1. a Ga dangling bond (backed by three N) with added H near the interface of HfO2 on GaN(0001), 0.7 Å into the GaN from interface 1, the Ga face, (0001), of GaN against HfO2: HSE06 (remark: one site in one model; a lower structure may be missing; not checked against measurements) E_pass (vs. H2 molecules, EF at GaN midgap, exothermic if negative) 0.06 eV
2. As on Ga's site with added H near the interface of Al2O3 on cation-terminated In0.5Ga0.5As(001), 0.6 Å into the In0.5Ga0.5As from interface 1, the upper cation-terminated (001) face of In0.5Ga0.5As against Al2O3: r2SCAN (remark: one site in one model; the passivant doesn't stay bonded at the defect; includes a wider rearrangement of the stack; not checked against measurements) E_pass (vs. H2 molecules, EF at In0.5Ga0.5As midgap, exothermic if negative) -0.25 eV
3. a Si vacancy with added H near the interface of Si3N4 on Si(001), 3.8 Å into the Si from interface 1: HISS (remark: one site in one model; the defect moves or rebonds away from this site; includes a wider rearrangement of the stack; the carrier is trapped on other atoms nearby; the passivant doesn't stay bonded at the defect; not checked against measurements) defect passivation energy with chemical potentials set by H2 molecules (Fermi energy at Si midgap, negative if exothermic) -0.25 eV
4. an O vacancy with added 2 H near the interface of Al2O3 on As-terminated GaAs(001), 1.8 Å into the amorphous Al2O3 from interface 1, the upper As-terminated (001) face of GaAs against Al2O3: HSE06 (remark: one site in one model; not checked against measurements) E_pass (vs. H2 molecules, EF at GaAs midgap, exothermic if negative) -0.28 eV